{"compound": "RbK6Li5Ba5Zn6GeF36", "space_group": "Cm, monoclinic", "method": "r²SCAN", "formation energy ΔE_cp relative to the most competing phases [meV/atom]": 35}
{"compound": "Re3Si", "space_group": "P42/n, tetragonal", "method": "r²SCAN", "remark": "with spin-orbit coupling", "formation energy ΔE_cp relative to the most competing phases [meV/atom]": 102}
{"compound": "CoNi3Ge4", "space_group": "Pmn21, orthorhombic", "method": "r²SCAN", "formation energy ΔE_cp relative to the most competing phases [meV/atom]": -2, "DOS at E_F [per eV per atom]": 0.32}
{"compound": "Ag2MoO5", "space_group": "P-1, triclinic", "method": "r2SCAN+U", "formation energy ΔE_cp relative to the most competing phases [meV/atom]": 47}